Computed values

- calcium platinum arsenide (CaPtAs) (I4$_1$md), DFT-r2SCAN optimised crystal structure: GGA-PBEsol average Fermi velocity 4.66 ×10⁵ m/s
- calcium aluminum silicide (Ca$_3$Al$_2$Si$_2$) (Immm), r2SCAN-relaxed structure, a < b < c: r²SCAN average Fermi velocity 5.29 ×10⁵ m/s
- filled beta-Mn-type Mo$_3$NPd$_2$, DFT-r2SCAN optimised crystal structure: r²SCAN average Fermi velocity 2.36 ×10⁵ m/s
- magnesium nickel germanide (MgNiGe) (Pnma), crystal structure from r2SCAN, cell edges b, a, c in order of increasing length: r²SCAN average Fermi velocity 6.06 ×10⁵ m/s
- Zr5CdPb3 (P63/mcm), r2SCAN structure: GGA-PBEsol average Fermi velocity 3.13 ×10⁵ m/s
- Mo3NiB3 (Cmcm), r2SCAN structure, axes a < b < c: r²SCAN average Fermi velocity 4.36 ×10⁵ m/s
- Hf$_2$Ag intermetallic (I4/mmm), DFT-r2SCAN optimised crystal structure: HSE average Fermi velocity 6.72 ×10⁵ m/s
- zirconium titanium oxide (ZrTi$_2$O) (Cmmm), r2SCAN cell and atomic positions, with b > a > c: r²SCAN average Fermi velocity 3.96 ×10⁵ m/s
- monoclinic Ge$_2$LaPt$_2$ (P2$_1$/c), r2SCAN-optimized geometry with lattice parameters b < c < a: LAK average Fermi velocity 5.26 ×10⁵ m/s
- MAX-phase GaNTi$_2$, DFT-r2SCAN optimised crystal structure: LAK average Fermi velocity 4.61 ×10⁵ m/s
- delta-AuSn (P6$_3$/mmc), DFT-r2SCAN optimised crystal structure: LAK average Fermi velocity 12.6 ×10⁵ m/s
- Ni$_2$In$_3$ intermetallic (P-3m1), DFT-r2SCAN optimised crystal structure: r²SCAN average Fermi velocity 7.98 ×10⁵ m/s
- SrIrGe3 (I4mm), r2SCAN structure: r²SCAN average Fermi velocity 6.74 ×10⁵ m/s
- Li$_3$Ga$_2$ intermetallic (R-3m), DFT-r2SCAN optimised crystal structure: r²SCAN average Fermi velocity 10.3 ×10⁵ m/s
- Au$_3$In$_2$ intermetallic (P-3m1), DFT-r2SCAN optimised crystal structure: HSE (remark: the lattice has imaginary phonons at 295 K in one or more functionals) average Fermi velocity 13.5 ×10⁵ m/s
- MoBe12 (I4/mmm), r2SCAN structure: HSE average Fermi velocity 8.22 ×10⁵ m/s
- BrCY (C2/m), crystal structure from r2SCAN, cell edges b, a, c in order of increasing length: HSE (remark: without dispersion, so weakly bound layers or chains may lie too far apart) average Fermi velocity 8.20 ×10⁵ m/s
- Sc3P2 (Pnma), r2SCAN structure, axes b < a < c: LAK average Fermi velocity 2.50 ×10⁵ m/s
- niobium nickel silicide (Nb$_4$NiSi) (P4/mcc), DFT-r2SCAN optimised crystal structure: GGA-PBEsol average Fermi velocity 2.35 ×10⁵ m/s
- RhHg$_2$ intermetallic (P4/mmm), DFT-r2SCAN optimised crystal structure: r2SCAN with spin–orbit coupling average Fermi velocity 8.61 ×10⁵ m/s
- CHf$_2$Pb MAX phase, DFT-r2SCAN optimised crystal structure: LAK average Fermi velocity 7.97 ×10⁵ m/s
- SrPdIn$_4$ intermetallic (Cmcm), at the r2SCAN equilibrium geometry, lattice constants ordered a < c < b: GGA-PBEsol average Fermi velocity 8.15 ×10⁵ m/s
- Lu2Ni12P7 (P-6), r2SCAN structure: r2SCAN with spin–orbit coupling average Fermi velocity 2.08 ×10⁵ m/s
- lanthanum copper antimonide (LaCuSb$_2$) (P4/nmm), DFT-r2SCAN optimised crystal structure: LAK (remark: without dispersion, so weakly bound layers or chains may lie too far apart) average Fermi velocity 9.88 ×10⁵ m/s
- lutetium gold silicide (LuAuSi) (P-6m2), DFT-r2SCAN optimised crystal structure: HSE average Fermi velocity 7.32 ×10⁵ m/s
- Ta2Be17 (R-3m), r2SCAN structure: LAK average Fermi velocity 6.52 ×10⁵ m/s
- Zr$_5$Al$_4$ intermetallic (P6$_3$/mcm), DFT-r2SCAN optimised crystal structure: r2SCAN with spin–orbit coupling average Fermi velocity 3.12 ×10⁵ m/s
- La$_2$Au intermetallic (Pnma), crystal structure from r2SCAN, cell edges b, a, c in order of increasing length: r²SCAN average Fermi velocity 3.38 ×10⁵ m/s
- Ni3Pb2S2 (R-3m), r2SCAN structure: r²SCAN average Fermi velocity 3.06 ×10⁵ m/s
- CsCl-type MgRh, DFT-r2SCAN optimised crystal structure: LAK average Fermi velocity 8.22 ×10⁵ m/s
- RuB2-type B$_2$Os, at the r2SCAN equilibrium geometry, lattice constants ordered a < c < b: LAK average Fermi velocity 7.03 ×10⁵ m/s
- TiP-type PZr, DFT-r2SCAN optimised crystal structure: r²SCAN average Fermi velocity 5.30 ×10⁵ m/s